Simulation summary

1. fluorine substituting for oxygen in amorphous indium zinc oxide with In:Zn = 5:1, charge: +1, species: fluoride, F neighbors: Zn 1.97 Å, In 2.21 Å, In 2.53 Å: DFT (r2SCAN) (remark: a learned potential made the glass) ω_max of the defect (harmonic, host fixed) 388 1/cm, Bader charge q_Bader of that F -0.80 e
2. F on O's site in amorphous In-Ga-Zn oxide (In:Ga:Zn = 2:2:1), charge +1, as a fluoride ion, with F bonded to Zn at 2.09 Å, Zn at 2.15 Å, In at 2.17 Å: DFT (r2SCAN) (remark: a learned potential made the glass) ω_max of the defect (harmonic, host fixed) 385 1/cm, Bader charge q_Bader of that F -0.80 e
3. O-site F dopant in low-density a-InGaZnO4 (4.75 g/cc), charge -1, as a fluoride ion, with two electrons trapped near it, with F bonded to Ga at 1.84 Å, In at 2.22 Å: DFT (r2SCAN) (remark: a learned potential made the glass; in a larger cell the conduction band may take its electrons) ω_max of the defect (harmonic, host fixed) 511 1/cm, Bader charge q_Bader of that F -0.79 e
4. fluorine-on-oxygen substitutional defect in amorphous indium-gallium-zinc oxide (In:Ga:Zn molar ratio of 1:1:2), charge -1, as a fluoride ion, with two electrons trapped near it, with F bonded to Zn at 1.96 Å, Zn at 2.08 Å, Zn at 2.27 Å: DFT (r2SCAN) (remark: a learned potential made the glass; in a larger cell the conduction band may take its electrons) ω_max of the defect (harmonic, host fixed) 390 1/cm, Bader charge q_Bader of that F -0.80 e
5. fluorine-on-oxygen substitutional defect in amorphous indium-gallium-zinc oxide (In:Ga:Zn molar ratio of 3:1:1), charge -1, as a fluoride ion, with two electrons trapped near it, with F bonded to Zn at 1.98 Å, In at 2.22 Å: DFT (r2SCAN) (remark: a learned potential made the glass; the ion has left its site, so it's more like an interstitial near a neutral vacancy; in a larger cell the conduction band may take its electrons) ω_max of the defect (harmonic, host fixed) 395 1/cm, Bader charge q_Bader of that F -0.81 e
6. Cl_i in a-In-Ga-O (In:Ga = 1:2), charge -1, as a chloride ion, with Cl bonded to In at 2.53 Å, In at 2.53 Å, In at 2.71 Å: DFT (r2SCAN) (remark: a learned potential made the glass) ω_max of the defect (harmonic, host fixed) 286 1/cm, Bader charge q_Bader of that Cl -0.64 e
7. chlorine substituting for oxygen in amorphous indium zinc oxide with In:Zn = 1:3, charge -1, as a chloride ion, with two electrons trapped near it, with Cl bonded to Zn at 2.43 Å, Zn at 2.62 Å, Zn at 2.70 Å, Zn at 2.75 Å: DFT (r2SCAN) (remark: a learned potential made the glass; the ion has left its site, so it's more like an interstitial near a neutral vacancy; in a larger cell the conduction band may take its electrons) ω_max of the defect (harmonic, host fixed) 247 1/cm, Bader charge q_Bader of that Cl -0.70 e
8. fluorine substituting for oxygen in amorphous indium zinc oxide with In:Zn = 2:1, charge -1, as a fluoride ion, with two electrons trapped near it, with F bonded to Zn at 2.05 Å, In at 2.09 Å: DFT (r2SCAN) (remark: a learned potential made the glass; in a larger cell the conduction band may take its electrons) ω_max of the defect (harmonic, host fixed) 405 1/cm, Bader charge q_Bader of that F -0.80 e